Calculated properties

Calculations on a (101̄0) slab of Ca₃Mg₄Y₂ (P3̄m1) (9.5 Å thin film) with r²SCAN+SOC (remark: doubtful: it includes the strain energy of another functional's geometry) yield a specific surface energy of 0.9 J/m². With PBEsol, we obtain for a (110) slab of Ni₂GaSi (P4/mmm) (5.9 Å thin film) a specific surface energy of 1.2 J/m².